Compound & System & Functional & Remark & Ga 2p BE shift vs. mean Ga BE of the defect-free film [eV] \\
\hline
a-InGaZnO4 (low density, 4.75 g/cc) & Ga atom (neighbours O at 1.82, 1.84 and 1.89 Å; H at 1.64 Å; nearest metal In at 3.16 Å; 1.64 Å from the defect) at an O vacancy holding two H (charge 0; as two H on metals; the missing O was bonded to 2 In and 1 Ga; nearest metals Ga at 1.7 Å, In at 2.0 Å, In at 2.4 Å, Ga at 3.3 Å and Zn at 3.8 Å) & HSE06 ΔSCF on r2SCAN geometries & not checked against measurements; a learned potential made the glass & 0.30 \\